DFT results

MgSb2O6 (Cmmm) by HSE06 (remark: doubtful: it includes the strain energy of another functional's geometry) => energy relative to the P42/mnm order 76.96 meV/atom
MgNb2O6 (P-421m) by optB88-vdW (remark: doubtful: it includes the strain energy of another functional's geometry) => energy relative to the P42/mnm order 3.621 meV/atom